formula, symmetry, system, functional, result
Al7P2As2Sb3, R3m, -, vdW-DF, calculated VBM–CBM gap 0.6 eV
BaSe2O, P-421m, -, r2SCAN, volume per atom 26 Å³/atom
NiAgCuCa2O2S2, I-4m2, -, r2SCAN, density of states within about 0.2 eV of the Fermi energy 0.240 states/eV per atom; spin polarization ratio near the Fermi energy -76.35 %; largest local magnetic moment (spin contribution) 1.222 μ_B
PtCoBr6, C2/m, ferromagnetic, r2SCAN+rVV10, volume per atom 28 Å³/atom